{"compound": "Sc3 Si2", "space_group": "P4/mbm", "method": "r2SCAN", "remark": "the magnetic order is undecided", "largest local moment [μ_B]": 0.14, "Js [T]": 0.07, "absolute spin polarisation at the Fermi level [%]": 9, "energy by which FM order is favored over the best competing order [meV per magnetic atom]": 2}
{"compound": "Ga1 Sn1 Y2", "space_group": "P2_1/m", "method": "PBEsol", "volume [Å^3/atom]": 25}